Within r2SCAN+rVV10, the band of the antisymmetric N-C stretch of CH3 bonded to N (mixed with the rock of CH3 bonded to N; the higher in wavenumber of 2 such; one mode per cell) at the reacting site after the step O-HfCl3* + Me2NNH2 → O-HfCl2(NHNMe2)* + HCl (earlier: HfCl4 binds at O-H and loses Cl as HCl) on low-cristobalite SiO$_{2}$(101) (single-silanol coverage: 4.9 nm⁻²) (cell area 1.6 nm²) (remark: the product may have lower forms) is found to have a mean length of the stretching bonds of 1.469 Å, a Cartesian force constant between the bond's two atoms (along the bond) of 17.7 eV/Å² and a share of the named motion in the band of 51 %.